Relaxed structures from a DFT study of Al(CH3)2Cl adsorbed on Al-terminated Al3Ta(110) precovered with 8.6 CH3 per nm²

They can include metastable forms and reference structures, such as a clean host or a free molecule. Learned potentials proposed many of the starting structures, and made any amorphous part.

A slab (Al66C12H36Ta18), relaxed in rev-vdW-DF2 with the first 48 atoms held:
132
Lattice="10.8783 0 0 -2.7196 12.8247 0 0 0 25" pbc="T T F"
Al 1.36 2.138 6
Al 4.079 2.138 6
Al 6.799 2.138 6
Al 9.518 2.138 6
Al -1.36 6.412 6
Al 1.36 6.412 6
Al 4.079 6.412 6
Al 6.799 6.412 6
Al -1.36 10.687 6
Al 1.36 10.687 6
Al 4.079 10.687 6
Al 6.799 10.687 6
Al 0 0 7.36
Ta 2.72 0 7.36
Al 5.439 0 7.36
Ta 8.159 0 7.36
Ta 0 4.275 7.36
Al 2.72 4.275 7.36
Ta 5.439 4.275 7.36
Al 8.159 4.275 7.36
Al 0 8.55 7.36
Ta 2.72 8.55 7.36
Al 5.439 8.55 7.36
Ta 8.159 8.55 7.36
Al 1.36 2.138 8.72
Al 4.079 2.138 8.72
Al 6.799 2.138 8.72
Al 9.518 2.138 8.72
Al -1.36 6.412 8.72
Al 1.36 6.412 8.72
Al 4.079 6.412 8.72
Al 6.799 6.412 8.72
Al -1.36 10.687 8.72
Al 1.36 10.687 8.72
Al 4.079 10.687 8.72
Al 6.799 10.687 8.72
Ta 0 0 10.079
Al 2.72 0 10.079
Ta 5.439 0 10.079
Al 8.159 0 10.079
Al 0 4.275 10.079
Ta 2.72 4.275 10.079
Al 5.439 4.275 10.079
Ta 8.159 4.275 10.079
Ta 0 8.55 10.079
Al 2.72 8.55 10.079
Ta 5.439 8.55 10.079
Al 8.159 8.55 10.079
Al 4.068 2.147 11.449
Al 6.817 2.144 11.448
Al 1.366 2.151 11.399
Al 1.346 6.419 11.439
Al 4.094 6.436 11.442
Al 6.806 6.429 11.387
Al 1.342 10.715 11.39
Al 4.049 10.7 11.442
Al 9.544 2.105 11.476
Al 9.506 6.37 11.459
Al -1.365 10.652 11.463
Al 6.789 10.671 11.454
Ta 5.465 4.295 12.692
Ta 2.687 8.569 12.69
Ta 5.411 12.797 12.684
Ta 0.055 4.249 12.807
Ta 8.103 8.493 12.816
Ta -0.003 12.807 12.848
Al 5.461 0.107 12.944
Al 2.777 4.381 12.888
Al -0.055 8.486 12.935
Al 5.364 8.658 12.908
Al 8.147 12.754 12.947
Al 8.207 4.147 12.98
Al 1.376 2.089 13.995
Al 6.78 6.269 13.983
Al 1.354 10.586 13.982
Al 4.1 2.295 14.239
Al -1.316 6.249 14.235
Al 1.402 6.582 14.208
Al -1.451 10.507 14.248
Al 9.435 1.847 14.274
Al 6.778 2.168 14.255
Al 4.095 6.373 14.257
Al 4.029 10.684 14.259
Al 6.707 10.91 14.272
H 0.287 4.408 15.022
H 7.722 8.663 14.992
H 3.012 0.083 15.096
C 7.011 7.815 15.249
C 1.027 3.593 15.284
C 1.051 12.094 15.294
H 6.065 8.296 15.524
H 1.95 4.106 15.575
H 1.982 12.599 15.575
H 7.472 7.386 16.148
C 9.838 1.533 16.22
C 3.748 2.3 16.237
C 6.906 2.624 16.219
H 0.566 3.136 16.166
C 9.148 5.8 16.165
C 1.199 6.954 16.181
C -1.037 10.034 16.169
C 3.708 10.476 16.245
H 0.631 11.598 16.179
H 8.168 5.315 16.294
C 4.336 6.275 16.257
H -0.041 9.582 16.291
C 6.88 11.014 16.277
H -0.077 1.027 16.395
H 0.268 7.492 16.399
H 2.036 7.619 16.442
H 2.762 1.898 16.515
H 7.857 3.112 16.46
H 6.101 3.331 16.457
H -0.971 5.078 16.502
H 5.301 5.812 16.517
H -1.771 9.276 16.483
H 2.722 10.033 16.456
H 9.044 0.853 16.559
H 3.814 3.333 16.612
H 5.995 11.555 16.635
H 7.76 11.601 16.566
H 3.545 5.651 16.701
H 4.283 7.264 16.737
H 4.462 9.795 16.671
H 4.505 1.708 16.768
H 1.24 6.068 16.829
H 9.197 6.66 16.85
H 6.924 10.047 16.796
H 3.776 11.433 16.787
H 6.805 1.74 16.869
H 9.795 2.429 16.855
H -1.119 10.874 16.874

A slab (Al66C12H36Ta18), relaxed in rev-vdW-DF2 with the first 48 atoms held:
132
Lattice="10.8783 0 0 -2.7196 12.8247 0 0 0 25" pbc="T T F"
Al 1.36 2.138 6
Al 4.079 2.138 6
Al 6.799 2.138 6
Al 9.518 2.138 6
Al -1.36 6.412 6
Al 1.36 6.412 6
Al 4.079 6.412 6
Al 6.799 6.412 6
Al -1.36 10.687 6
Al 1.36 10.687 6
Al 4.079 10.687 6
Al 6.799 10.687 6
Al 0 0 7.36
Ta 2.72 0 7.36
Al 5.439 0 7.36
Ta 8.159 0 7.36
Ta 0 4.275 7.36
Al 2.72 4.275 7.36
Ta 5.439 4.275 7.36
Al 8.159 4.275 7.36
Al 0 8.55 7.36
Ta 2.72 8.55 7.36
Al 5.439 8.55 7.36
Ta 8.159 8.55 7.36
Al 1.36 2.138 8.72
Al 4.079 2.138 8.72
Al 6.799 2.138 8.72
Al 9.518 2.138 8.72
Al -1.36 6.412 8.72
Al 1.36 6.412 8.72
Al 4.079 6.412 8.72
Al 6.799 6.412 8.72
Al -1.36 10.687 8.72
Al 1.36 10.687 8.72
Al 4.079 10.687 8.72
Al 6.799 10.687 8.72
Ta 0 0 10.079
Al 2.72 0 10.079
Ta 5.439 0 10.079
Al 8.159 0 10.079
Al 0 4.275 10.079
Ta 2.72 4.275 10.079
Al 5.439 4.275 10.079
Ta 8.159 4.275 10.079
Ta 0 8.55 10.079
Al 2.72 8.55 10.079
Ta 5.439 8.55 10.079
Al 8.159 8.55 10.079
Al 1.357 2.152 11.398
Al 1.352 6.412 11.439
Al 4.088 6.425 11.448
Al 6.801 6.413 11.445
Al 9.516 6.372 11.447
Al 1.346 10.718 11.389
Al 4.054 10.687 11.448
Al 6.793 10.674 11.442
Al 4.066 2.15 11.452
Al 9.54 2.109 11.49
Al 6.816 2.151 11.455
Al -1.356 10.666 11.467
Ta 5.453 4.3 12.71
Ta 8.137 8.513 12.682
Ta 2.693 8.561 12.692
Ta 5.409 12.786 12.699
Ta 0.029 4.258 12.806
Ta -0.007 12.818 12.839
Al 5.459 0.1 12.939
Al 2.757 4.361 12.859
Al -0.048 8.498 12.894
Al 8.168 4.234 13.023
Al 5.41 8.585 12.986
Al 8.134 12.691 12.994
Al 1.343 2.09 13.989
Al 1.341 10.578 13.979
Al 4.074 2.296 14.245
Al 9.486 6.37 14.239
Al 6.772 6.483 14.215
Al 1.363 6.613 14.206
Al 9.425 1.846 14.272
Al 6.766 2.187 14.253
Al 4.069 6.331 14.27
Al -1.471 10.409 14.258
Al 4.027 10.664 14.255
Al 6.731 10.704 14.271
H 0.247 4.435 14.986
H 2.972 0.077 15.054
C 0.961 3.599 15.266
C 1 12.08 15.277
H 1.888 4.089 15.574
H 1.927 12.581 15.576
C 6.522 7.322 16.042
H 0.47 3.162 16.142
C 9.12 5.773 16.144
C 1.049 7.057 16.145
H 5.64 7.976 16.085
C 9.819 1.497 16.212
C 3.701 2.242 16.238
C 6.875 2.569 16.232
H 8.202 5.174 16.226
C 3.899 5.894 16.229
H 7.409 7.955 16.178
C -1.081 10.023 16.194
C 3.654 10.487 16.236
H 0.55 11.604 16.157
H 0.111 7.596 16.309
C 6.816 10.956 16.268
H -0.088 1.002 16.377
H 1.877 7.731 16.413
H -0.077 9.615 16.374
H 2.652 10.075 16.434
H 9.036 0.795 16.531
H 2.714 1.823 16.488
H 7.821 3.051 16.502
H 6.064 3.263 16.491
H -0.925 5.136 16.472
H 2.997 5.324 16.477
H 4.771 5.277 16.493
H -1.809 9.25 16.486
H 5.933 11.522 16.587
H 7.697 11.541 16.556
H 3.755 3.256 16.656
H 4.383 9.789 16.675
H 4.453 1.632 16.756
H 6.772 1.658 16.844
H 1.065 6.195 16.825
H 9.038 6.612 16.848
H 6.836 10.002 16.812
H 3.741 11.448 16.769
H 9.761 2.377 16.869
H 6.468 6.599 16.867
H 3.904 6.793 16.862
H -1.226 10.883 16.864

A slab (Al66C12H36Ta18), relaxed in rev-vdW-DF2 with the first 48 atoms held:
132
Lattice="10.8783 0 0 -2.7196 12.8247 0 0 0 25" pbc="T T F"
Al 1.36 2.138 6
Al 4.079 2.138 6
Al 6.799 2.138 6
Al 9.518 2.138 6
Al -1.36 6.412 6
Al 1.36 6.412 6
Al 4.079 6.412 6
Al 6.799 6.412 6
Al -1.36 10.687 6
Al 1.36 10.687 6
Al 4.079 10.687 6
Al 6.799 10.687 6
Al 0 0 7.36
Ta 2.72 0 7.36
Al 5.439 0 7.36
Ta 8.159 0 7.36
Ta 0 4.275 7.36
Al 2.72 4.275 7.36
Ta 5.439 4.275 7.36
Al 8.159 4.275 7.36
Al 0 8.55 7.36
Ta 2.72 8.55 7.36
Al 5.439 8.55 7.36
Ta 8.159 8.55 7.36
Al 1.36 2.138 8.72
Al 4.079 2.138 8.72
Al 6.799 2.138 8.72
Al 9.518 2.138 8.72
Al -1.36 6.412 8.72
Al 1.36 6.412 8.72
Al 4.079 6.412 8.72
Al 6.799 6.412 8.72
Al -1.36 10.687 8.72
Al 1.36 10.687 8.72
Al 4.079 10.687 8.72
Al 6.799 10.687 8.72
Ta 0 0 10.079
Al 2.72 0 10.079
Ta 5.439 0 10.079
Al 8.159 0 10.079
Al 0 4.275 10.079
Ta 2.72 4.275 10.079
Al 5.439 4.275 10.079
Ta 8.159 4.275 10.079
Ta 0 8.55 10.079
Al 2.72 8.55 10.079
Ta 5.439 8.55 10.079
Al 8.159 8.55 10.079
Al 4.068 2.147 11.449
Al 6.817 2.144 11.448
Al 1.367 2.151 11.399
Al 1.346 6.419 11.44
Al 4.094 6.437 11.442
Al 6.805 6.429 11.387
Al 1.343 10.714 11.39
Al 4.05 10.7 11.442
Al 9.544 2.105 11.477
Al 9.506 6.369 11.458
Al -1.365 10.651 11.463
Al 6.79 10.671 11.454
Ta 5.465 4.295 12.693
Ta 2.687 8.569 12.691
Ta 5.412 12.797 12.684
Ta 0.056 4.248 12.808
Ta 8.104 8.492 12.816
Ta -0.003 12.806 12.848
Al 5.461 0.107 12.944
Al 2.777 4.382 12.887
Al -0.055 8.486 12.936
Al 5.365 8.659 12.908
Al 8.147 12.754 12.947
Al 8.207 4.146 12.981
Al 1.376 2.088 13.994
Al 6.78 6.269 13.985
Al 1.354 10.586 13.983
Al 4.101 2.295 14.239
Al -1.315 6.249 14.234
Al 1.403 6.585 14.21
Al -1.452 10.508 14.247
Al 9.436 1.847 14.275
Al 6.779 2.167 14.256
Al 4.096 6.374 14.258
Al 4.029 10.684 14.259
Al 6.707 10.913 14.273
H 0.291 4.408 15.021
H 7.724 8.665 14.989
H 3.013 0.082 15.102
C 7.014 7.817 15.248
C 1.031 3.592 15.282
C 1.054 12.094 15.295
H 6.069 8.297 15.524
H 1.954 4.104 15.572
H 1.986 12.598 15.574
H 7.478 7.389 16.146
C 9.84 1.535 16.22
C 3.749 2.3 16.236
C 6.907 2.621 16.221
H 0.57 3.137 16.166
C 9.151 5.8 16.165
C 1.2 6.953 16.185
C -1.038 10.036 16.168
C 3.709 10.478 16.245
H 0.638 11.595 16.18
H 8.172 5.312 16.293
C 4.339 6.278 16.258
H -0.044 9.581 16.289
C 6.88 11.016 16.278
H -0.075 1.031 16.396
H 0.27 7.49 16.405
H 2.036 7.617 16.447
H 2.762 1.902 16.517
H 7.858 3.109 16.461
H 6.102 3.328 16.461
H -0.968 5.079 16.503
H 5.305 5.818 16.517
H -1.774 9.28 16.484
H 2.723 10.035 16.456
H 9.047 0.855 16.56
H 3.819 3.333 16.612
H 5.996 11.558 16.637
H 7.76 11.602 16.567
H 3.549 5.653 16.702
H 4.284 7.268 16.737
H 4.463 9.797 16.671
H 4.504 1.706 16.768
H 1.243 6.065 16.831
H 9.196 6.66 16.849
H 6.923 10.049 16.797
H 3.777 11.435 16.786
H 6.808 1.736 16.869
H 9.796 2.432 16.855
H -1.114 10.877 16.873

A slab (Al66C12H36Ta18), relaxed in rev-vdW-DF2 with the first 48 atoms held:
132
Lattice="10.8783 0 0 -2.7196 12.8247 0 0 0 25" pbc="T T F"
Al 1.36 2.138 6
Al 4.079 2.138 6
Al 6.799 2.138 6
Al 9.518 2.138 6
Al -1.36 6.412 6
Al 1.36 6.412 6
Al 4.079 6.412 6
Al 6.799 6.412 6
Al -1.36 10.687 6
Al 1.36 10.687 6
Al 4.079 10.687 6
Al 6.799 10.687 6
Al 0 0 7.36
Ta 2.72 0 7.36
Al 5.439 0 7.36
Ta 8.159 0 7.36
Ta 0 4.275 7.36
Al 2.72 4.275 7.36
Ta 5.439 4.275 7.36
Al 8.159 4.275 7.36
Al 0 8.55 7.36
Ta 2.72 8.55 7.36
Al 5.439 8.55 7.36
Ta 8.159 8.55 7.36
Al 1.36 2.138 8.72
Al 4.079 2.138 8.72
Al 6.799 2.138 8.72
Al 9.518 2.138 8.72
Al -1.36 6.412 8.72
Al 1.36 6.412 8.72
Al 4.079 6.412 8.72
Al 6.799 6.412 8.72
Al -1.36 10.687 8.72
Al 1.36 10.687 8.72
Al 4.079 10.687 8.72
Al 6.799 10.687 8.72
Ta 0 0 10.079
Al 2.72 0 10.079
Ta 5.439 0 10.079
Al 8.159 0 10.079
Al 0 4.275 10.079
Ta 2.72 4.275 10.079
Al 5.439 4.275 10.079
Ta 8.159 4.275 10.079
Ta 0 8.55 10.079
Al 2.72 8.55 10.079
Ta 5.439 8.55 10.079
Al 8.159 8.55 10.079
Al 9.504 2.145 11.448
Al 4.084 2.165 11.387
Al 1.341 6.429 11.435
Al 9.499 6.433 11.385
Al 1.372 10.685 11.441
Al 4.102 10.675 11.448
Al 6.78 2.108 11.478
Al 1.369 2.158 11.456
Al 4.088 6.421 11.451
Al 6.799 6.383 11.468
Al -1.357 10.685 11.472
Al 6.82 10.658 11.465
Ta 2.757 0.019 12.69
Ta -0.033 4.3 12.711
Ta 2.723 8.558 12.698
Ta 5.479 12.788 12.695
Ta 5.382 4.252 12.801
Ta 8.191 8.509 12.817
Al 2.65 4.36 12.897
Al 0.045 8.609 12.864
Al 2.755 12.726 12.937
Al 0.009 0.056 12.97
Al 8.105 4.146 12.977
Al 5.455 8.595 12.989
Al 4.094 2.018 13.98
Al 9.505 6.285 13.986
Al 9.556 2.13 14.227
Al 6.731 6.268 14.231
Al 4.025 6.628 14.221
Al 6.889 1.83 14.289
Al 1.409 2.041 14.271
Al 1.324 6.383 14.257
Al 1.378 10.575 14.258
Al 6.828 10.676 14.262
Al 4.106 10.778 14.269
Al -1.297 11.019 14.27
H 8.589 8.741 14.944
H 5.073 4.405 14.986
C 4.333 3.58 15.232
C -1.645 7.847 15.231
H 3.394 4.076 15.499
H -0.68 8.267 15.525
H 4.775 3.139 16.133
H 8.725 7.454 16.119
C 9.49 2.697 16.163
C 7.126 5.811 16.162
C 1.038 6.206 16.246
C 4.172 6.914 16.211
C 6.587 9.998 16.157
C 1.091 10.085 16.195
C 3.855 11.247 16.207
C -1.65 11.495 16.191
C 6.531 1.715 16.264
C 1.71 2.119 16.263
H 8.113 5.345 16.304
H 5.675 9.396 16.254
H -2.534 12.143 16.288
H 8.565 3.242 16.384
H -0.545 3.371 16.36
H 1.891 9.371 16.441
H 7.436 9.357 16.43
H 0.133 9.604 16.42
H 2.982 11.887 16.375
H 5.578 1.228 16.521
H 2.688 1.686 16.524
H 6.374 5.076 16.487
H 0.064 5.742 16.468
H 5.093 7.454 16.464
H 3.324 7.555 16.49
H 4.745 11.822 16.488
H -0.768 12.09 16.472
H 7.335 1.088 16.671
H 1.666 3.144 16.66
H 1.812 5.546 16.668
H 0.943 1.524 16.777
H 9.555 1.839 16.85
H 6.576 2.688 16.775
H 4.134 5.999 16.819
H 7.055 6.67 16.848
H 1.092 7.167 16.78
H 3.777 10.373 16.867
H -1.751 10.661 16.896
H 6.531 10.813 16.891
H 1.179 10.95 16.866

A slab (Al67C14ClH42Ta18), relaxed in rev-vdW-DF2 with the first 48 atoms held:
142
Lattice="10.8783 0 0 -2.7196 12.8247 0 0 0 27.5" pbc="T T F"
Al 1.36 2.138 6
Al 4.079 2.138 6
Al 6.799 2.138 6
Al 9.518 2.138 6
Al -1.36 6.412 6
Al 1.36 6.412 6
Al 4.079 6.412 6
Al 6.799 6.412 6
Al -1.36 10.687 6
Al 1.36 10.687 6
Al 4.079 10.687 6
Al 6.799 10.687 6
Al 0 0 7.36
Ta 2.72 0 7.36
Al 5.439 0 7.36
Ta 8.159 0 7.36
Ta 0 4.275 7.36
Al 2.72 4.275 7.36
Ta 5.439 4.275 7.36
Al 8.159 4.275 7.36
Al 0 8.55 7.36
Ta 2.72 8.55 7.36
Al 5.439 8.55 7.36
Ta 8.159 8.55 7.36
Al 1.36 2.138 8.72
Al 4.079 2.138 8.72
Al 6.799 2.138 8.72
Al 9.518 2.138 8.72
Al -1.36 6.412 8.72
Al 1.36 6.412 8.72
Al 4.079 6.412 8.72
Al 6.799 6.412 8.72
Al -1.36 10.687 8.72
Al 1.36 10.687 8.72
Al 4.079 10.687 8.72
Al 6.799 10.687 8.72
Ta 0 0 10.079
Al 2.72 0 10.079
Ta 5.439 0 10.079
Al 8.159 0 10.079
Al 0 4.275 10.079
Ta 2.72 4.275 10.079
Al 5.439 4.275 10.079
Ta 8.159 4.275 10.079
Ta 0 8.55 10.079
Al 2.72 8.55 10.079
Ta 5.439 8.55 10.079
Al 8.159 8.55 10.079
Al 4.067 2.146 11.45
Al 6.818 2.143 11.447
Al 1.365 2.15 11.404
Al 1.347 6.419 11.438
Al 4.094 6.435 11.443
Al 6.805 6.429 11.386
Al 9.508 6.373 11.446
Al 1.342 10.716 11.391
Al 4.049 10.699 11.441
Al 9.543 2.105 11.479
Al -1.365 10.652 11.464
Al 6.789 10.671 11.454
Ta 5.463 4.293 12.69
Ta 2.688 8.57 12.691
Ta 5.411 12.794 12.684
Ta 0.052 4.251 12.811
Ta 8.105 8.491 12.818
Ta -0.005 12.808 12.849
Al 5.459 0.106 12.943
Al 2.775 4.375 12.886
Al -0.053 8.49 12.935
Al 5.365 8.656 12.908
Al 8.146 12.752 12.948
Al 8.205 4.151 12.985
Al 1.373 2.088 14.008
Al 6.775 6.271 13.978
Al 1.351 10.587 13.985
Al 6.777 2.164 14.246
Al 4.099 2.296 14.243
Al -1.318 6.258 14.213
Al 1.403 6.576 14.201
Al 9.432 1.844 14.276
Al 4.096 6.36 14.259
Al -1.453 10.508 14.251
Al 4.028 10.683 14.259
Al 6.707 10.908 14.277
H 0.278 4.411 15.011
H 7.716 8.644 15.02
H 3.01 0.086 15.101
C 1.016 3.596 15.287
C 6.996 7.803 15.266
C 1.051 12.097 15.294
H 6.047 8.287 15.524
H 1.934 4.114 15.584
H 1.982 12.602 15.574
C 9.848 1.508 16.21
C 3.761 2.31 16.24
C 6.933 2.643 16.201
H 0.547 3.156 16.175
C 9.212 5.874 16.191
C 1.242 6.981 16.167
H 7.43 7.37 16.177
C -1.045 10.046 16.173
C 3.696 10.473 16.242
H 0.634 11.6 16.179
H 8.25 5.366 16.345
C 4.344 6.251 16.257
H -0.052 9.59 16.303
C 6.866 10.996 16.284
H -0.068 0.994 16.37
H 7.889 3.135 16.419
H 6.13 3.352 16.441
H 0.33 7.554 16.374
H 2.095 7.634 16.406
H 9.054 0.821 16.537
H 2.777 1.911 16.532
H -0.846 5.211 16.504
H 5.301 5.765 16.505
H -1.784 9.294 16.491
H 2.706 10.037 16.451
H 3.829 3.344 16.611
H 5.983 11.54 16.642
H 7.746 11.577 16.582
H 3.544 5.643 16.707
H 9.251 6.826 16.746
H 4.319 7.238 16.744
H 4.443 9.784 16.668
H 4.522 1.721 16.769
H 1.268 6.113 16.841
H 6.902 10.026 16.796
H 3.771 11.428 16.788
H 6.848 1.77 16.868
H 9.818 2.384 16.873
H -1.123 10.889 16.876
H 7.316 4.1 18.686
H 6.758 5.792 18.707
Cl 0.001 4.211 18.936
Al 9.33 5.716 18.892
H 0.028 7.771 18.861
H -1.671 8.302 18.961
C 7.494 5.09 19.131
C -0.954 7.536 19.297
H 7.27 5.008 20.208
H -0.857 7.649 20.391

A slab (Al67C14ClH42Ta18), relaxed in rev-vdW-DF2 with the first 48 atoms held:
142
Lattice="10.8783 0 0 -2.7196 12.8247 0 0 0 27.5" pbc="T T F"
Al 1.36 2.138 6
Al 4.079 2.138 6
Al 6.799 2.138 6
Al 9.518 2.138 6
Al -1.36 6.412 6
Al 1.36 6.412 6
Al 4.079 6.412 6
Al 6.799 6.412 6
Al -1.36 10.687 6
Al 1.36 10.687 6
Al 4.079 10.687 6
Al 6.799 10.687 6
Al 0 0 7.36
Ta 2.72 0 7.36
Al 5.439 0 7.36
Ta 8.159 0 7.36
Ta 0 4.275 7.36
Al 2.72 4.275 7.36
Ta 5.439 4.275 7.36
Al 8.159 4.275 7.36
Al 0 8.55 7.36
Ta 2.72 8.55 7.36
Al 5.439 8.55 7.36
Ta 8.159 8.55 7.36
Al 1.36 2.138 8.72
Al 4.079 2.138 8.72
Al 6.799 2.138 8.72
Al 9.518 2.138 8.72
Al -1.36 6.412 8.72
Al 1.36 6.412 8.72
Al 4.079 6.412 8.72
Al 6.799 6.412 8.72
Al -1.36 10.687 8.72
Al 1.36 10.687 8.72
Al 4.079 10.687 8.72
Al 6.799 10.687 8.72
Ta 0 0 10.079
Al 2.72 0 10.079
Ta 5.439 0 10.079
Al 8.159 0 10.079
Al 0 4.275 10.079
Ta 2.72 4.275 10.079
Al 5.439 4.275 10.079
Ta 8.159 4.275 10.079
Ta 0 8.55 10.079
Al 2.72 8.55 10.079
Ta 5.439 8.55 10.079
Al 8.159 8.55 10.079
Al 6.806 2.124 11.448
Al 1.362 2.152 11.413
Al 4.072 2.16 11.395
Al 1.354 6.408 11.428
Al 4.077 6.393 11.447
Al 6.807 6.38 11.443
Al 9.487 6.414 11.439
Al -1.368 10.686 11.41
Al 9.511 2.148 11.452
Al 4.084 10.678 11.476
Al 6.823 10.695 11.495
Al 1.354 10.688 11.604
Ta -0.002 4.305 12.664
Ta 2.71 8.495 12.677
Ta 8.224 -0.001 12.828
Ta 2.684 0.056 12.846
Ta 5.413 4.248 12.807
Ta 8.155 8.513 12.773
Al 5.492 0.025 12.894
Al 0.015 0.151 12.926
Al 2.688 4.374 12.862
Al -0.007 8.409 12.899
Al 5.438 8.402 12.859
Al 8.148 4.306 12.951
Al 4.077 2.057 13.993
Al -1.218 10.795 13.987
Al 1.345 2.262 14.142
Al 6.628 10.706 14.128
Al 6.892 2.044 14.213
Al 9.571 2.408 14.208
Al 3.962 10.496 14.156
Al 1.349 6.292 14.26
Al 6.771 6.287 14.27
Al 9.518 6.382 14.253
Al 4.012 6.654 14.29
Al 1.502 9.838 14.721
H 5.066 4.405 14.95
H 8.176 8.551 14.893
C 8.34 9.663 15.117
C 4.329 3.587 15.246
C 6.131 12.483 15.229
H 9.273 0.618 15.533
H 3.401 4.109 15.481
H 5.985 8.819 15.628
H -1.617 9.623 15.731
C 5.373 9.727 15.659
C 2.912 11.398 15.696
H 1.925 11.881 15.656
H 6.925 11.867 15.722
H 3.572 12.274 15.698
Al 2.32 0.374 15.847
H 4.377 9.295 15.846
H 7.621 9.882 15.922
H 5.255 12.319 15.859
H 1.127 3.364 16.037
C 6.585 1.832 16.187
C 9.414 2.877 16.174
H 4.78 3.209 16.17
C 6.877 5.723 16.207
C 1.456 5.793 16.216
C -1.294 6.793 16.228
C 1.549 2.377 16.273
H -0.737 3.685 16.322
H 7.735 5.054 16.323
C 4.17 6.895 16.293
H 5.662 1.286 16.399
H 8.43 3.299 16.388
H 0.555 5.221 16.46
H 2.319 5.165 16.455
H 5.979 5.166 16.491
H -0.361 7.281 16.502
H 8.759 7.447 16.535
H 7.409 1.265 16.636
H 5.105 7.352 16.621
H 3.346 7.574 16.561
C 0.786 9.602 16.571
H 5.606 10.309 16.565
H 6.54 2.792 16.719
H -0.136 9.028 16.695
H 3.016 10.905 16.674
H 2.492 2.615 16.777
H 9.515 5.877 16.829
H 9.611 2.095 16.922
H 4.043 5.975 16.874
H 6.997 6.539 16.931
H 1.491 6.654 16.897
H 0.847 1.956 17.004
Cl -1.984 12.056 16.965
H 1.574 9.043 17.111
H 0.648 10.558 17.092
C 3.54 0.491 17.435
H 4.196 1.37 17.468
H 1.428 12.437 17.686
H 2.803 0.613 18.246

A slab (Al67C14ClH42Ta18), relaxed in rev-vdW-DF2 with the first 48 atoms held:
142
Lattice="10.8783 0 0 -2.7196 12.8247 0 0 0 27.5" pbc="T T F"
Al 1.36 2.138 6
Al 4.079 2.138 6
Al 6.799 2.138 6
Al 9.518 2.138 6
Al -1.36 6.412 6
Al 1.36 6.412 6
Al 4.079 6.412 6
Al 6.799 6.412 6
Al -1.36 10.687 6
Al 1.36 10.687 6
Al 4.079 10.687 6
Al 6.799 10.687 6
Al 0 0 7.36
Ta 2.72 0 7.36
Al 5.439 0 7.36
Ta 8.159 0 7.36
Ta 0 4.275 7.36
Al 2.72 4.275 7.36
Ta 5.439 4.275 7.36
Al 8.159 4.275 7.36
Al 0 8.55 7.36
Ta 2.72 8.55 7.36
Al 5.439 8.55 7.36
Ta 8.159 8.55 7.36
Al 1.36 2.138 8.72
Al 4.079 2.138 8.72
Al 6.799 2.138 8.72
Al 9.518 2.138 8.72
Al -1.36 6.412 8.72
Al 1.36 6.412 8.72
Al 4.079 6.412 8.72
Al 6.799 6.412 8.72
Al -1.36 10.687 8.72
Al 1.36 10.687 8.72
Al 4.079 10.687 8.72
Al 6.799 10.687 8.72
Ta 0 0 10.079
Al 2.72 0 10.079
Ta 5.439 0 10.079
Al 8.159 0 10.079
Al 0 4.275 10.079
Ta 2.72 4.275 10.079
Al 5.439 4.275 10.079
Ta 8.159 4.275 10.079
Ta 0 8.55 10.079
Al 2.72 8.55 10.079
Ta 5.439 8.55 10.079
Al 8.159 8.55 10.079
Al 6.815 2.146 11.448
Al 1.366 2.15 11.4
Al 1.346 6.418 11.44
Al 4.093 6.436 11.443
Al 6.805 6.43 11.388
Al 1.343 10.714 11.393
Al 4.049 10.7 11.444
Al 4.067 2.146 11.45
Al 9.54 2.107 11.459
Al 9.505 6.37 11.459
Al -1.364 10.651 11.465
Al 6.791 10.672 11.451
Ta 5.462 4.297 12.691
Ta 2.686 8.567 12.691
Ta 5.412 12.801 12.683
Ta 0.05 4.242 12.815
Ta 8.104 8.492 12.815
Al 5.462 0.103 12.945
Al 2.773 4.379 12.891
Al -0.055 8.484 12.936
Al 5.363 8.656 12.906
Ta -0.002 12.804 12.852
Al 8.149 12.758 12.948
Al 8.202 4.157 12.975
Al 1.382 2.091 13.998
Al 6.777 6.27 13.988
Al 1.356 10.581 13.99
Al 9.437 1.862 14.238
Al 6.778 2.168 14.248
Al 4.1 2.29 14.242
Al -1.317 6.253 14.237
Al 1.401 6.578 14.213
Al 4.093 6.374 14.26
Al -1.45 10.508 14.251
Al 4.032 10.682 14.266
Al 6.709 10.9 14.254
H 7.725 8.665 14.988
H 3.018 0.08 15.105
H 0.286 4.392 15.053
C 7.007 7.823 15.246
C 1.029 3.579 15.31
C 1.059 12.091 15.299
H 6.064 8.31 15.519
H 1.953 4.093 15.591
H 1.991 12.595 15.58
H 7.465 7.394 16.147
C 9.777 1.555 16.219
C 3.761 2.292 16.241
C 6.896 2.7 16.191
H 0.587 3.124 16.205
C 9.152 5.825 16.17
C 1.209 6.947 16.187
C -1.024 10.022 16.165
C 3.73 10.473 16.25
C 6.909 11.034 16.248
H 0.642 11.595 16.185
H 8.17 5.346 16.311
C 4.344 6.275 16.258
H -0.027 9.568 16.278
H -0.136 1.056 16.388
H 7.833 3.234 16.394
H 6.076 3.401 16.396
H 0.28 7.483 16.412
H 2.047 7.612 16.446
H 8.948 0.892 16.504
H 2.782 1.873 16.523
H -0.97 5.104 16.519
H 5.312 5.816 16.515
H -1.756 9.262 16.478
H 2.745 10.031 16.468
H 7.79 11.633 16.509
H 3.81 3.326 16.617
H 6.028 11.567 16.628
H 9.718 2.517 16.749
H 3.557 5.648 16.704
H 4.29 7.264 16.739
H 4.486 9.788 16.665
H 4.528 1.713 16.772
H 1.254 6.059 16.833
H 9.206 6.691 16.847
H 6.979 10.078 16.785
H 3.81 11.424 16.8
H 6.825 1.855 16.893
H -1.098 10.857 16.876
H 1.392 0.876 18.525
H -2.261 12.182 18.658
Al 9.759 1.393 18.877
H 8.681 3.748 18.853
H -0.419 3.889 18.897
C 0.551 0.384 19.043
Cl 7.936 0.26 19.087
C 9.6 3.306 19.269
H 0.838 0.304 20.105
H 9.562 3.458 20.361
